We ran LAK on Lu₃SnC (Pm-3m) and found that its average volume per atom is 21.7 A^3/atom. We ran PBEsol on InGa2AlSb4 (P-42m) and found that its isotropic shear modulus μ (Hill approximation) is 25.95 GPa, its Young's modulus E in the Hill approximation is 66.09 GPa, its elastic stiffness c11 is 72.60 GPa, its elastic stiffness c12 is 35.98 GPa, its elastic stiffness c13 is 36.53 GPa and its elastic stiffness c33 is 74.52 GPa. When Sn₂Ge₃SeTe₄ (R3m) (-1.6% biaxial strain in the (11-20) plane) is calculated with rVV10, the calculated smallest valence-to-conduction band gap at the same k-point is 0.522 eV. We ran HISS+SOC on ZrPtGe (P-62m) and found that its calculated band-gap energy is 0.00 eV. We ran r²SCAN+SOC on TaNbMo (I4/mmm) and found that its average volume per atom is 17.1 A^3/atom. We ran MACE-MPA-0 (machine-learned potential) on LiLa2NbO6 (P21/c) and found that its formation energy from the elements is -3.18 eV per atom. When SrScCuTe₃ (Cmcm) (on the lattice of BaScCuTe3) is calculated with HSE06, the calculated band-gap energy is 1.07 eV. When MgCd₅ (P-62m) is calculated with PBEsol, the average DOS within approximately ±0.2 eV of the Fermi level is 0.263 states/eV per atom, the directionally averaged bare plasma frequency is 6.641 eV, the intraband plasma energy for polarisation parallel to the basal plane is 5.943 eV, the ħω_p,c is 7.854 eV, the ρ_0λ averaged over transport directions is 13.37 10⁻¹⁶ Ω m² and the bulk resistivity × MFP, basal plane is 15.69 10⁻¹⁶ Ω m². When elpasolite Cs₂KScCl₆ is calculated with r²SCAN0, the calculated band-gap energy is 6.81 eV. When Au₂Cu₂InSn (I4mm) is calculated with MACE-MPA-0 (machine-learned potential), the elastic stiffness c44 is 21.07 GPa, the polycrystalline Poisson's ratio ν (Hill average) is 0.383, the longitudinal acoustic velocity (polycrystalline average) is 3.103 km/s, the polycrystalline transverse sound velocity is 1.353 km/s and the elastic Debye temperature θ_D is 171.5 K. We ran MACE-MPA-0 (machine-learned potential) on W4NiGaC2 (P-6m2) and found that its elastic stiffness c44 is 109.3 GPa, its polycrystalline Poisson's ratio ν (Hill average) is 0.353, its longitudinal acoustic velocity (polycrystalline average) is 5.037 km/s, its polycrystalline transverse sound velocity is 2.399 km/s and its elastic Debye temperature θ_D is 345.0 K. We ran r²SCAN on AlZr₃ (P6₃/mmc) and found that its formation energy from the elements is -0.31 eV per atom. We ran PBEsol on LiNbFeSn (F-43m) and found that its average volume per atom is 14.1 A^3/atom. We ran MS-B86bl on Mg₃ZnO₄ (Cmmm) (at 8 GPa) and found that its average volume per atom is 9.3 A^3/atom. We ran HISS on AlTiSiN (P6₃mc) and found that its average DOS within approximately ±0.2 eV of the Fermi level is 0.428 states/eV per atom. We ran PBEsol on Bi₂ScO₄F (C2/m) and found that its static relative permittivity is 52.0.